Simulation summary

LaSc3As4Te4 [Pm, monoclinic] | HSE06 | mean distance from Sc to its 9 nearest neighbours: 3.018 Å | mean distance from La to its 9 nearest neighbours: 3.186 Å
La3ScAs4Te4 [Pm, monoclinic] | HSE06 | mean distance from Sc to its 9 nearest neighbours: 3.053 Å | mean distance from La to its 9 nearest neighbours: 3.236 Å